Within HSE, interstitial C next to interstitial C in 4H-SiC (space group P63mc) (in its lowest form at each charge) (remark: not checked against measurements) is found to have a relaxation volume ΔV_rel of the 0 charge state of 21.4 Å3, a slope of the defect formation energy versus biaxial strain in the (001) plane (tensile positive) for charge state 0 of -783 meV/%, a minimum ∂E_form/∂ε over orientations, uniaxial tension along [100] with lateral relaxation, charge state 0 of -451 meV/% and a highest slope of formation energy vs. tensile strain among defect orientations, uniaxial stress along [100], charge 0 of -27 meV/%.

The V_O–C complex in ruthenium dioxide (space group P4₂/mnm, No. 136) (nearest neighbors of C: 3 Ru) was studied in r²SCAN (remark: run without spin, though r2SCAN would give the crystal moments; rough, from a coarse k-mesh), where its relaxation volume ΔV_rel equals 1.3 Å3.